First-principles data

Calculations on CsLa₂AgS₄ [Cmcm, #63] with r2SCAN+rVV10 yield a mean Bader basin volume (Cs) of 35.3 Å³, a mean Bader basin volume (Ag) of 20.3 Å³, a mean Bader basin volume (La) of 21.6 Å³ and a mean Bader basin volume (S) of 31.5 Å³.
With r2SCAN+U+rVV10, we obtain for C₃H₁₁MnNO₈P₂ [P-1, #2] a mean Bader basin volume (N) of 12.2 Å³, a mean Bader basin volume (H) of 3.3 Å³, a mean Bader basin volume (Mn) of 10.3 Å³, a mean Bader basin volume (C) of 8.0 Å³, a mean Bader basin volume (P) of 3.5 Å³ and a mean Bader basin volume (O) of 16.3 Å³.
Calculations on KH4C2PO6 [P21] with r2SCAN yield a mean Bader basin volume (K) of 20.2 Å³, a mean Bader basin volume (H) of 3.5 Å³, a mean Bader basin volume (C) of 6.3 Å³, a mean Bader basin volume (P) of 2.9 Å³ and a mean Bader basin volume (O) of 17.2 Å³.
Calculations on Y₄Ga₂N [I4/mmm, #139] with r2SCAN yield a mean Bader basin volume (Y) of 17.4 Å³, a mean Bader basin volume (Ga) of 39.2 Å³ and a mean Bader basin volume (N) of 15.3 Å³.